| Crystal | Space group | System | Method | Remark | Voronoi atomic spin population ρ [electrons] |
|---|---|---|---|---|---|
| diamond cubic Si | Fd-3m | interstitial Os, charge +1, spin 1/2, about D2d symmetry, nucleus: Si with 4 Si at 2.36 to 2.38 Å and 1 Os at 2.75 Å, 2.75 Å from the atom with the most spin, mean of 2 alike | PBEsol on HSE06 geometries | sensitive to the k-mesh | 0.025 |